According to a mean-field microkinetic model on RPBE//rev-vdW-DF2 (worse than guessing on published processes), thermal ALD of Rh on Rh(111) from Rh(Me-amd)(CO)2, then (CH3)2NNH2 (doses: 10 Pa for 2 s then 100 Pa for 10 s, with 5 s purges, Me-amd: N,N'-dimethylacetamidinate) (remark: this model missed its lab check; the model has no sink for the precursor's carbon, so any that stays limits growth; self-limited growth, with solid C favoured; not yet steady; growth that counts as self-limited may still rise with the dose) has a net Rh GPC at 200 °C of 0.25 atoms/nm².